DFT results

gaseous RuH(CO)3⁺, singlet, cation of: tricarbonylhydridoruthenium
functional: ωB97X-D3(BJ)
zero-point energy E<sub>ZP</sub>: 0.931 eV
lowest harmonic vibrational frequency: 81 cm-1
highest ν<sub>harm</sub>: 2317 cm-1

amorphous phase of In-Ga-Zn-O with 1:3:6 cation stoichiometry, Zn atom (bonded to 4 O; 3.75 Å from the defect) at an O vacancy (charge 0; the missing O was bonded to 1 In and 2 Zn; nearest metals Zn at 1.6 Å, Zn at 1.7 Å, In at 1.9 Å, Zn at 3.0 Å and Zn at 3.0 Å)
functional: DFT (r2SCAN)
remark: such values missed their lab check; a learned potential made the glass; the sign means little, as η is near 1
nuclear quadrupole coupling constant C_Q of ⁶⁷Zn: -13.8 MHz
asymmetry parameter of the nuclear quadrupole interaction: 0.97

wurtzite AlN (P63mc), Sn on Al's site, charge +1, no free-carrier scattering, 1e20 defects/cm³, averaged over directions
functional: HSE06 (partly with r2SCAN force constants) + T-matrix and Boltzmann transport
remark: the same calculation in r2SCAN missed its lab check on dopants that give free carriers; the defect's scattering is probably a little low
κ<sub>ph</sub> at room temperature for a 20 nm phonon-boundary scattering length: 29.4 W m-1 K-1
κ<sub>ph</sub> at room temperature for a 100 nm phonon-boundary scattering length: 60.1 W m-1 K-1
κ<sub>ph</sub> at room temperature for a 1000 nm phonon-boundary scattering length: 91.7 W m-1 K-1

initially clean a-InGaZnO<sub>4</sub> after O → 2 Cl exchange at 7.7 O sites per nm², lateral cell area of 1.16 nm²
functional: r2SCAN+rVV10
remark: a rebuilt layer, which a real surface needn't reach; one patch of a glass that a learned potential made
average Bader atomic charge before the modification, for lifted surface Zn bonded to 4 of the added Cl: 1.28 e
mean Bader charge on the modified surface, lifted Zn bonded to 4 added Cl: 1.19 e

amorphous HfO<sub>2</sub> with 6.7 × 10¹⁴ F atoms/cm², reaction BuSH → SBu* + H* (by S-H scission; BuSH = butanethiol), lateral cell area: 1.19 nm²
functional: optB88-vdW//r2SCAN+rVV10
remark: not checked against measurements; one patch of a glass that a learned potential made; the slab has a lower form
energy change of reaction from isolated reactants to adsorbed products: -0.53 eV

amorphous phase of In-Ga-Zn-O with 2:1:1 cation stoichiometry, Zn atom (bonded to 4 O; 3.27 Å from the defect) at an O vacancy holding one H (charge -1; as H on metal; the missing O was bonded to 1 In and 2 Ga; nearest metals Ga at 1.9 Å, In at 2.0 Å, Ga at 2.7 Å, Zn at 3.1 Å and Zn at 3.3 Å)
functional: DFT (r2SCAN)
remark: not checked against measurements; a learned potential made the glass; it may ionize in a larger cell; metals trap two of the electrons, and in HSE06 such forms are almost never as stable as charge +1; without the cell's charged background, about 0.2 eV higher per unit of positive charge; with the core hole its sign may differ
initial-state ΔBE(Zn 1s) vs. the Zn mean in the defect-free film: 0.13 eV
defect-induced initial-state shift in the Zn 1s binding energy of the same atom: 0.05 eV

gaseous GaCl2(NHtBu), name: (tert-butylamido)dichlorogallium
functional: ωB97M-V//ωB97X-D3(BJ)
Ga 4s contribution to the orbital occupied by the extra electron at the optimized anion geometry: 33 %
Ga 4p contribution to the orbital occupied by the extra electron at the optimized anion geometry: 26 %
Cl 3p contribution to the orbital occupied by the extra electron at the optimized anion geometry: 21 %
N 2p contribution to the orbital occupied by the extra electron at the optimized anion geometry: 6 %
fraction of the relaxed anion's excess-electron orbital outside the occupied free-atom shells: 7 %
RMS radius of the excess-electron orbital in the relaxed anion: 2.0 angstrom

amorphous Ga-Zn-O with Ga:Zn = 1:5, Ga atom (neighbours O at 1.83, 1.83 and 1.87 Å; nearest metal Zn at 2.80 Å; 1.69 Å from the defect) with the most spin in its sphere at an O vacancy (charge +1; the missing O was bonded to 1 Ga and 3 Zn; nearest metals Ga at 1.7 Å, Zn at 1.8 Å, Zn at 2.8 Å, Zn at 2.8 Å and Zn at 3.1 Å)
functional: LAK on r2SCAN geometries
remark: a learned potential made the glass; this form is never the stable one in HSE06
s-like net spin within the atom's PAW radius: 0.074 electrons
l = 1 projected spin population in the atom's PAW augmentation sphere: 0.096 electrons
local d spin magnetization in the PAW sphere: 0.012 electrons